crystal  space group  case  method  electron affinity [eV]
K3GaTe3  P21/c  (100) surface, ending in KTe over K, from the bulk band edges  r²SCAN+rVV10  2.34
Sr2Sn  Pnma  (101) surface, ending in Sr over Sn, from the bulk band edges  DFT-HSE06  2.48
Ca₂PdO₄  Pbam  (010) facet, Ca termination above O, from the bulk band edges  DFT-r2SCAN  3.41
SrV(PO₄)₂  C2/m  (111̄) facet, O termination above half a layer of Sr and PO, from the bulk band edges  DFT-HSE06  4.96